NaCeMnWO6 (R3m) was studied in r2SCAN+U, where its effective mass of electrons in the (001) plane equals 4.8 m_0 and its electron effective mass along c equals 10 m_0. Within r²SCAN, NaLuAs₂O₇ (C2) is found to have an electron effective mass at 3° from [10−1] of 0.41 m_0, an electron effective mass at 23° from [101] of 0.51 m_0 and an effective mass of electrons along the crystallographic b axis of 0.56 m_0. Eu(OH)3 (P63/m) was studied in r²SCAN, where its effective mass of electrons in the (001) plane equals 29 m_0 and its electron effective mass along c equals 31 m_0. Within r²SCAN, CaAgSeF (P4/nmm) is found to have an effective mass of electrons in the (001) plane of 0.29 m_0 and an electron effective mass along c of 0.42 m_0. NpSe₂S (P2₁/m) was studied in r2SCAN+rVV10, where its effective mass of electrons along the crystallographic b axis equals 4.9 m_0 and its me*[100] equals 7.3 m_0. Within r²SCAN, NaBi₃O₄At₂ (Amm2) is found to have an effective mass of electrons along the crystallographic b axis of 0.29 m_0, a me*[100] of 0.30 m_0 and an electron effective mass along c of 1.2 m_0. C₂₆H₃₆N₂O₁₀Zn (C2) was studied in r2SCAN+rVV10, where its effective mass of electrons along the crystallographic b axis equals 6.3 m_0, its conduction-band effective mass along the bc-plane normal equals 19 m_0 and its electron effective mass along c equals 50 m_0. Within r2SCAN+rVV10, C₁₂H₇CuF₅N (P-1) is found to have an effective mass of electrons at an angle of 11° to the crystallographic b axis of 1.7 m_0, an electron effective mass at 16° from [10−1] of 3.3 m_0 and an electron effective mass at 31° from [101] of 8.3 m_0.